DFT results

thortveitite-type In2Si2O7 (110) surface, 5.1 Å thin film by DFT (LDA) → specific surface energy 1.2 J/m^2
Ba3SrSn4O12 (space group Pmm2) by rigid-ion Morse (force field) (remark: doubtful) → bulk modulus B0 154 GPa
AlBN2 (11-20) surface (space group R3m, no. 160), 7.1 Å thin film by DFT (r2SCAN) → specific surface energy 1.5 J/m^2
B1 TaC (001) surface, 9.0 Å thin film by RPBE → theoretical E_gap 0.0 eV
vacancy-ordered double perovskite Cs2WCl6 by DFT-PBEsol → theoretical E_gap 0.0 eV
Ga4TeSe3 (space group P3m1, no. 156) by PBE+D3(BJ) → bulk modulus B0 30 GPa
cuprite (Cu2O) by AM05 → theoretical minimum direct energy gap 0.482 eV [measured: band gap 2.0 eV (bulk)]
Mg5Zn2O7 (space group P-1), neutral Zn vacancy, 28-atom cell, from the pure elements by MACE-MPA-0 (machine-learned potential) → E_f 3.5 eV